{"formula": "Zr2FeNi9 intermetallic", "sg": "P4/mmm, #123", "case": "V_Fe^{×} center, vs. pure elements, 48 atoms/cell", "xc": "PET-OMat-S (machine-learned potential)", "defect formation energy [eV]": 1.5}
{"formula": "As2 C2 Hf3 V1", "sg": "P3m1, #156", "case": "neutral vanadium-on-Hf antisite defect (site 2 of 3), vs. pure elements, 32 atoms/cell", "xc": "PET-OMAD-S (machine-learned potential)", "defect formation energy [eV]": 1.4}
{"formula": "magnesium cadmium zinc oxide MgCd3Zn2O6", "sg": "R3, #146", "case": "V_O^{×} center (site 1 of 4), vs. pure elements, 24 atoms/cell", "xc": "MACE-MPA-0 (machine-learned potential)", "defect formation energy [eV]": 2.7}
{"formula": "Mg1 Se1 Te7 Zn7", "sg": "Cm, #8", "case": "Te_i^{×} center, vs. pure elements, 32 atoms/cell", "xc": "GGA-PBEsol", "remark": "doubtful: it relaxed to a cell whose proportions differ from the given one's by over 8%", "defect formation energy [eV]": 2.3}